Simulation summary

Crystal; Space group; System; Theory; Remark; Result
tetragonal PbVO₃; -; +1.5% biaxial strain in the (001) plane; DFT-PBEsol; -; "largest on-site spin moment 0.887 Bohr magnetons; strain energy per atom 2.931 meV per atom; ⟨σ∥⟩ (tension positive) 2.175 GPa"
PbBiFeTiO₆; Imm2; +3% biaxial strain in the (001) plane; DFT (LDA); -; largest on-site spin moment 4.027 Bohr magnetons
KLaRu₂O₆; P4/mmm; +1.2% shear strain between [110] and [001]; DFT-PBEsol; doubtful; largest on-site spin moment 0.188 Bohr magnetons
CsCoFeF6; C2/c; -; PBE+U; -; largest on-site spin moment 4.410 Bohr magnetons
CuZn₅O₆; P3m1; -; WC; -; largest on-site spin moment 0.018 Bohr magnetons
Y2CoBiAs; P63/mmc; -; DFT-PBE; -; largest on-site spin moment 0.970 Bohr magnetons
KCr₃O₈; C2/m; -2% uniaxial strain along [001]; DFT-PBE; -; largest on-site spin moment 2.656 Bohr magnetons
Ag₂CrOF₄; Cmc2₁; -; DFT-r2SCAN; -; largest on-site spin moment 2.420 Bohr magnetons